bare TiSi2 (C54) (001), reaction Mo(NtBu)2(NMe2)2 → Mo(NtBu)(NMe2)2* + NtBu* (Mo(NtBu)2(NMe2)2 = bis(tert-butylimido)bis(dimethylamido)molybdenum), 1.57 nm² cell; RPBE//r2SCAN+rVV10 (remark: r2SCAN+rVV10 missed its lab check on barriers; a lower path may exist; includes a rearrangement of the surface; other bonds change too; the adsorbed molecule has a nearly broken bond; the slab has a lower form); ΔE‡ (from the adsorbed state): -0.30 eV
the first transition state in the aqueous cleavage of the Si-O bond of Si(OH)2-O in the ring Si(OH)2O(SiH2O) (a cluster model of strained SiO2) by HF, 3 further explicit waters, etchant at 1 mol/L, associative path; at this point: Si-F forms; ωB97M-V/SMD//B3LYP-D4; Wiberg index of the scissile Si–O bond to the leaving group: 0.63; intrinsic atomic orbital partial charge on the central silicon atom: 1.91 e; IAO partial charge of the leaving oxygen atom: -1.06 e; Wiberg bond index of the forming Si–F bond: 0.13
splitting of the silicon–nitrogen bond of Si(NH2)2-NH in the Si(NH2)2NH(SiH2NH) ring, a molecular model of silicon nitride, through H3O⁺-mediated acid hydrolysis in water, 3 further explicit waters, etchant at 1 mol/L, associative path; ωB97M-V/SMD//B3LYP-D4 (remark: this method missed its lab check); ΔE(IM3, adduct) relative to separated reactants: -150.2 kJ/mol; electronic energy of the fourth transition state relative to the separated reactants (2 H transfers): -119.1 kJ/mol; electronic energy change from the separate reactants to the fourth intermediate (adduct): -182.0 kJ/mol; ΔE_el(TS5, Si–N cleavage) vs. separated reactants: -176.3 kJ/mol; electronic energy change from the isolated reactants to the product complex: -252.6 kJ/mol
aqueous cleavage of the Si-O bond of Si(OH)-O at a bridgehead of the cage Si(OSiH2O)3SiH (a cluster model of SiO2) by water, 3 further explicit waters, in pure water, associative path; PBE0-D3(BJ)/SMD//B3LYP-D4 (remark: this method missed its lab check; the change with temperature is unreliable); log10 of the Eyring rate constant per bond (s⁻¹) in pure water at 80 °C: -2.0; log10 of the Eyring rate constant per bond (s⁻¹) in pure water at 160 °C: -1.1
bare AlN (10-10) substrate, Si atom (in C3H9Si; bonded to 3 C, and to N of the surface) of the adsorbed product of the step SiMe3(NMe2) → SiMe3* + NMe2*, coverage 1.08 per nm²; r2SCAN ΔSCF on r2SCAN+rVV10 geometries (remark: not checked against measurements; the product may have lower forms); E_B(Si 2p3/2) − E_B(Si 2p3/2, Si bonded to N and 3 C in SiMe3(NMe2) gas): -0.10 eV; initial-state part of the Si 2p3/2 shift (relative to Si bonded to N and 3 C in gaseous SiMe3(NMe2)): 1.19 eV; final-state (screening) part of the Si 2p3/2 shift (relative to Si bonded to N and 3 C in gaseous SiMe3(NMe2)): -1.29 eV
the aqueous cleavage of the Sb-O bond of Sb(OH)2-OSb(OH)2 (a cluster model of the native oxide of a III-V compound of Sb) by HF with H3O⁺, 3 further explicit waters, etchant at 1 mol/L, its parts already together, associative path; LC-ωPBE-D3(BJ)/SMD//B3LYP-D4 (remark: this method missed its lab check); free energy of the pre-reaction complex with respect to the isolated reactants at 25 °C: 7.6 kJ/mol; ΔG for forming the first intermediate, an adduct, from the separate reactants at 25 °C: -16.0 kJ/mol; Gibbs free energy of the second intermediate (adduct) relative to the separated reactants at 25 °C: -8.5 kJ/mol; free energy of the product complex with respect to the isolated reactants at 25 °C: -14.2 kJ/mol
amorphous In-Ga-Zn oxide (In:Ga:Zn = 3:1:2), O atom (bonded to 1 In, 1 Ga and 2 Zn at 1.87 to 2.15 Å), defect-free, quenched sample 1; r2SCAN with semicore states (remark: such values missed their lab check; a learned potential made the glass); oxygen-17 quadrupolar coupling C_Q: 2.81 MHz
amorphous Si3N4 film surface with NH2 and NH site densities of 4.3 and 4.3 nm⁻², respectively, reaction N-H* + Hf(NMe2)4 → N-Hf(NMe2)3* + HNMe2 (Hf(NMe2)4 = tetrakis(dimethylamido)hafnium) at a full inhibitor layer of butyltrihydroxysilane (bound by Si(nBu)(OH)3 + NH2* → SiC4H11O3* + NH3; 3.4 per nm²), 1.16 nm² cell, gas at 10 Pa; transition-state theory on rev-vdW-DF2//r2SCAN+rVV10 (remark: not checked against measurements; from a constrained structure, not a true saddle; its edge-sharing tetrahedra may be unusually reactive; one patch of a glass that a learned potential made; the final products' energy is unknown; the slab has a lower form; with estimated vibrations); lg(r_net / s⁻¹) per site, competing pathways excluded, T = 150 °C: -84.7; lg(r_net / s⁻¹) per site, competing pathways excluded, T = 250 °C: -69.8; lg(r_net / s⁻¹) per site, competing pathways excluded, T = 350 °C: -59.6
gaseous Pb(OH), name: hydroxolead; binary-encounter-Bethe (BEB) theory on Hartree-Fock orbitals with an ωB97M-V threshold (remark: not checked against measurements; too low, as an outer core shell is left out); maximum total ionisation cross section by electron impact: 6.13 Å²; position of the maximum in the electron ionisation cross-section: 61 eV
gas-phase dissociative electron attachment e⁻ + CF3C≡CF → C3F3⁻ + F, parent molecule: tetrafluoropropyne; CCSD(T)//ωB97X-D3(BJ) (remark: not checked against measurements); 0 K thermochemical limit for the reaction: 2.88 eV
alpha-Al2O3 (R-3c, #167), As on the Al site, charge -2, As relaxed off the site, no free-carrier scattering, averaged over directions; HSE06 (partly with r2SCAN force constants) + T-matrix and Boltzmann transport (remark: the same calculation in r2SCAN missed its lab check on dopants that give free carriers; the defect's scattering is probably a little low); lattice thermal conductivity κ_L (300 K, 1e17 defects/cm³): 37.3 W m-1 K-1; lattice thermal conductivity (LTC) with 1 × 10^18 defects/cm^3 at T = 300 K: 37.0 W m-1 K-1; phonon contribution to the thermal conductivity at 300 K with 1 × 10¹⁹ defects per cm³: 34.7 W m-1 K-1; κ_L at 300 K with 1 × 10²⁰ defects/cm³: 24.2 W m-1 K-1; phononic thermal conductivity at 300 K with 1 × 10²¹ defects per cubic centimetre: 11.0 W m-1 K-1
otherwise clean (10-10)-oriented GaN surface, reaction H* + H* → H2(g) (recombinative desorption) at two bonded surface atoms (Al-H and N-H), 1.32 nm² cell; transition-state theory on rev-vdW-DF2//r2SCAN+rVV10 (remark: r2SCAN+rVV10 missed its lab check on barriers); log k (base 10, s⁻¹), 700 °C: 4.2; log k (base 10, s⁻¹), 900 °C: 5.7; log k (base 10, s⁻¹), 1100 °C: 6.9